At the DFT (PBEsol) level, Ca1 Mn2 O6 Sr1 (P4/mmm) (remark: not the ground state) shows a largest atomic spin magnetic moment of 2.583 Bohr magnetons.
According to DFT (PBE), ZrTiVN3 (P-3m1) (P-3m1 order with 0% unlike pairs) has a DOS within ~0.4 eV of EF of 0.548 states/eV per atom and a total energy with respect to the P3m1-ordered phase of 1.024 meV per atom.
According to PET-OMAD-S+D3(BJ) (machine-learned potential), Ag3 I1 S1 (R32) has an E_form of -0.13 eV atom⁻¹.
At the DFT (PBEsol) level, SnSrHf2O6 (Amm2) (remark: doubtful: it includes the strain energy of another functional's geometry) shows an E_form of -2.94 eV atom⁻¹.
At the PET-OMat-S (machine-learned potential) level, Ca1 Mo1 O6 Sr2 (Fm-3m) (at 4.5 GPa) (remark: without LO-TO splitting) shows a highest Γ-point phonon frequency of 838 cm-1.
According to DFT (PBE), Be2 Cd1 Hg1 Te4 (P3m1) has a density ρ of 6.003 g/cm^3, a mean nearest-neighbour distance of 2.559 Å, an a-axis length of 4.317 Å, a lattice parameter c of 14.42 Å and a d_avg (Te site to first-shell neighbours) of 2.602 Å.
According to revPBE+D3(BJ), F4 K1 Mg1 Na1 (I4mm) (remark: doubtful: it includes the strain energy of another functional's geometry) has an E_form of -3.07 eV atom⁻¹.
According to rev-vdW-DF2, Ge2STe (Cm) (+2.4% uniaxial strain along [100], other dimensions held) (remark: doubtful) has an orientationally averaged effective hole mass (harmonic average) of 0.293 mₑ.
According to GFN1-xTB (tight binding), Mo4 S5 Se3 (Pm) (remark: doubtful: it relaxed to a cell whose proportions differ from the given one's by over 8%) has a V/N of 18.8 Å³ per atom.
According to GFN1-xTB (tight binding), C7 Ge1 Si7 Sn1 (P3m1) (+1% uniaxial strain along [0001]) has a DOS within ~0.4 eV of EF of 0.061 states/eV per atom, a strain energy of 1.270 meV per atom and a uniaxial normal stress (compression negative) of 3.178 GPa.
According to PBE+D3(BJ), Al1 Cl2 Cu1 F2 (P4mm) has a calculated VBM–CBM gap of 0.85 eV.
According to PBE+D4, BiSbSe3 (Cc) (remark: doubtful: the gap is so narrow that the bands may be inverted) has an orientationally averaged effective hole mass (harmonic average) of 0.510 mₑ.
According to DFT (PBE), SnS (Pnma) (+1% uniaxial strain along [001]) (remark: doubtful: the k-points may have missed a band edge, or a crossing of bands) has a calculated VBM–CBM gap of 0.70 eV. In the lab, unstrained SnS (orthorhombic, Pnma) shows a band gap of 1.08 eV (single crystal, 300 K, indirect, optical absorption).
At the r2SCAN meta-GGA level, MnO2 (P42nm) (at 12 GPa) shows an a-axis length of 4.320 Å, a lattice parameter c of 2.827 Å, a density ρ of 5.473 g/cm^3, a mean nearest-neighbour distance of 1.840 Å, a shortest Mn–neighbor distance in the first coordination shell of 1.840 Å and a maximum first-shell bond length around manganese of 1.863 Å. As measured, MnO2 (phase not stated) at ambient pressure has a density of 5.08 g/cm³.
According to DFT (PBE), Ba1 O6 Pb1 Ti2 (Pmm2) (-3% biaxial strain in the (100) plane) has an a-axis length of 3.986 Å, a unit-cell edge length b of 7.551 Å, a lattice parameter c of 4.469 Å, a density ρ of 6.621 g/cm^3, a mean nearest-neighbour distance of 2.022 Å and a shortest Ti–neighbor distance in the first coordination shell of 1.766 Å.
At the DFT (PBEsol) level, Ge2 Sb1 V1 (R3m) (+3.6% biaxial strain in the (0001) plane) shows a DOS within ~0.2 eV of EF of 0.820 states/eV per atom, a Fermi-surface average of vF of 2.315 10⁵ m/s, a strain energy of 17.47 meV per atom and an average in-plane normal stress (+ tensile, − compressive) of 3.873 GPa.
At the WC level, Ir1 Ru1 (Pm-3m) shows a net spin moment of 0.50 Bohr magnetons per atom.
At the PET-OMAD-S (machine-learned potential) level, Mg5 Se2 Te3 (R3m) shows a B0 of 38 GPa.
According to DFT (PBE), Al3 Cu2 (P-3m1) has a V/N of 15.0 Å³ per atom.
At the DFT (PBE) level, Cd1 Mn2 Te4 Zn1 (R3m) shows a largest atomic spin magnetic moment of 4.296 Bohr magnetons.
According to HSE06@PBE, Al1 In1 N2 (P3m1) (+2% uniaxial strain along [0001]) has a calculated smallest valence-to-conduction band gap at the same k-point of 1.728 eV. In experiments on Al0.5In0.5N (alloy, wurtzite, P63mc), the optical gap is 2.56 eV (film, sputtered on sapphire, degenerate n-type 10^20-10^21 cm-3, Burstein-Moss shifted).
According to DFT (PBEsol), Cl1 Cs1 O3 (R3m) (on the lattice of RbO3Cl) has a B0 of 27 GPa.
At the DFT (PBE) level, a free-standing 2D crystal of Mo1 Se4 Ti1 (on the lattice of HfTiSe4) shows a DOS within ~0.2 eV of EF of 0.655 states/eV per atom, an electron spin polarization in an energy window around EF of -1.36 % and a largest atomic spin magnetic moment of 0.516 Bohr magnetons.
According to PET-OMat-S+D3(BJ) (machine-learned potential), a free-standing 2D crystal of Al2 Se1 Te1 (-1% biaxial strain in its plane) has a strain energy of 1.730 meV per atom and an average in-plane stress (tensile positive) of -0.854 N/m.
According to DFT (PBE), N2 V1 W1 (P4/mmm) has a net spin moment of 0.21 Bohr magnetons per atom.
According to DFT-LDA, I1 Mg1 Sc1 Se2 (I-4m2) (at 3 GPa) has a calculated smallest valence-to-conduction band gap at the same k-point of 1.725 eV.
At the MACE-MPA-0 (machine-learned potential) level, Mg1 O4 Zn3 (Cm) shows an E_form of -1.87 eV atom⁻¹.
At the DFT-LDA level, Al3 As2 Ga1 Sb2 (Cmm2) (+1.2% biaxial strain in the (001) plane) shows an orientationally averaged effective hole mass (harmonic average) of 0.145 mₑ, a strain energy of 2.259 meV per atom and an average in-plane normal stress (+ tensile, − compressive) of 1.172 GPa.
According to PBE+D3(BJ), S7 Se1 W4 (Pm) (-2.4% biaxial strain in the (001) plane, other dimensions held) has a calculated VBM–CBM gap of 0.86 eV.
According to GFN1-xTB (tight binding), Mo2 S7 Se1 W2 (Pm) (-1.5% biaxial strain in the (001) plane) (remark: doubtful: it relaxed to a cell whose proportions differ from the given one's by over 8%) has an average electron effective mass of 1.13 mₑ.
According to MACE-MPA-0 (machine-learned potential), Cd1 S2 Zn1 (R3m) has a Voigt–Reuss–Hill shear modulus of 21.45 GPa, a polycrystalline Young's modulus (Hill) of 57.19 GPa, a C11 of 89.95 GPa, a C12 of 40.23 GPa, a C13 of 36.17 GPa and a C33 of 110.6 GPa.
At the SevenNet-0 (machine-learned potential) level, SiSn (P63/mmc) (remark: doubtful: it relaxed to a cell whose proportions differ from the given one's by over 8%) shows a V/N of 23.3 Å³ per atom.